{"formula": "ordered FrMnBr₂.₅Cl₀.₅", "sg": "Amm2", "xc": "r2SCAN+rVV10", "remark": "not the ground state", "largest atomic spin magnetic moment [Bohr magnetons]": 4.534, "excess enthalpy over a mechanical mixture of P63/mmc FrMnCl₃ and P63/mmc FrMnBr₃ [meV per atom]": 2.248}